When CdCsP (#129) is calculated with DFT-PBEsol, the incompressibility is 23 GPa.
When IrRuW2 (#123) is calculated with hybrid DFT (HSE06), the incompressibility is 358 GPa.
When AlCaMg (#189) is calculated with PET-OMat-S (machine-learned potential), the incompressibility is 36 GPa.
When TiZnZr2 (#123) is calculated with PET-MAD-S 1.6 (machine-learned potential), the incompressibility is 93 GPa.